Calculations on Pt5CuP (P4/mmm) (-1.5% isotropic strain within the (001) plane) with HSE06 yield a D(E) averaged from about 0.2 eV below to about 0.2 eV above E_F of 0.449 states/eV per atom.

Calculations on PtNb2Se6 (C2/m) (+1.6% (010) biaxial strain, out-of-plane dimension fixed) with GFN1-xTB (tight binding) yield a D(E) averaged from about 0.2 eV below to about 0.2 eV above E_F of 0.415 states/eV per atom.

With HSE06, we obtain for Ni2CuAl5 (Imm2) a D(E) averaged from about 0.2 eV below to about 0.2 eV above E_F of 0.306 states/eV per atom.

Calculations on Ca4Rh2Au2CN (I4/mmm) (using the Sr4Rh2Au2CN cell parameters) with r²SCAN yield a D(E) averaged from about 0.2 eV below to about 0.2 eV above E_F of 0.296 states/eV per atom, an isotropic shear modulus μ (Hill approximation) of 27.20 GPa, an isotropic Young's modulus in the Voigt–Reuss–Hill (VRH) scheme of 67.80 GPa, a C11 of 66.01 GPa, a C12 of 11.30 GPa and a C13 of 15.37 GPa.